DFT results

| formula | symmetry | theory | result |
|---|---|---|---|
| Ba2MgAu7 | P-4m2 | DFT (r2SCAN) | imaginary part of the dielectric constant due to interband transitions at 3 eV 7.2; imaginary part of the dielectric constant due to interband transitions at 5 eV 5.4 |
| PdSe8Cl2 | Pbca, #61 | r2SCAN+rVV10 | electron band mass 1.30 m_e |
| Np2NiBaS4 | Cmcm, #63 | DFT (r2SCAN) | N(E_F) including spin-orbit coupling 0.14 per eV per atom |
| Co4Yb3Ge13 | Pm-3n, #223 | DFT (r2SCAN) | number of 4s electrons per germanium atom in filled states 1.4; E_F-referenced center of mass of the occupied Ge 4s partial DOS -8.42 eV; number of 4p electrons per germanium atom in filled states 2.6; E_F-referenced center of mass of the occupied Ge 4p partial DOS -3.64 eV |
| POBr3 | Pnma, #62 | hybrid DFT (HSE06) | theoretical bandgap energy 4.4 eV |
| SnGaRaH | P3m1, #156 | r2SCAN+rVV10 | atomic volume 25 Å³/atom |
| C18H18N4O8S2Zn | P-1, #2 | r2SCAN+rVV10 | nearest-neighbour H–O distance 0.98 angstrom; nearest-neighbour H–C distance 1.08 angstrom; nearest-neighbour C–O distance 1.25 angstrom; nearest-neighbour N–C distance 1.31 angstrom; C–C nearest-neighbor distance 1.38 angstrom; nearest-neighbour C–S distance 1.69 angstrom |
| RuNiCr2 | P4/mmm, #123 | DFT (r2SCAN) | number of 3d electrons per chromium atom in filled states 5.0; E_F-referenced center of mass of the occupied Cr 3d partial DOS -2.09 eV; number of 3d electrons per nickel atom in filled states 8.8; E_F-referenced center of mass of the occupied Ni 3d partial DOS -2.14 eV; number of 4d electrons per ruthenium atom in filled states 7.4; E_F-referenced center of mass of the occupied Ru 4d partial DOS -2.81 eV |
| Mo8Ti | I4/mmm, #139 | DFT (r2SCAN) | number of 3d electrons per titanium atom in filled states 2.8; E_F-referenced center of mass of the occupied Ti 3d partial DOS -1.79 eV; number of 4d electrons per molybdenum atom in filled states 5.2; E_F-referenced center of mass of the occupied Mo 4d partial DOS -2.70 eV |
| Nb2O3F3 | R-3m, #166 | DFT (r2SCAN) | average Bader volume of Nb 9.8 Å³; average Bader volume of O 16.6 Å³; average Bader volume of F 15.5 Å³ |
| Rh2MgB2 | Fddd, #70 | DFT (r2SCAN) | ħω_p 1.71 eV; RMS Fermi velocity 5.02 ×10⁵ m/s; figure of merit ρ_0λ 89.7 ×10⁻¹⁶ Ω m²; minimum unscreened plasma frequency 1.03 eV; Drude plasma energy (maximum over directions) 2.29 eV; product of resistivity and electron mean free path along the most favourable axis 53.1 ×10⁻¹⁶ Ω m² |
| TiTl3Sb3S8 | R-3m, #166 | r2SCAN+rVV10 | mean Bader effective charge Q_B of Tl 0.63 e; mean Bader effective charge Q_B of Ti 1.84 e; mean Bader effective charge Q_B of Sb 1.32 e; mean Bader effective charge Q_B of S -0.96 e |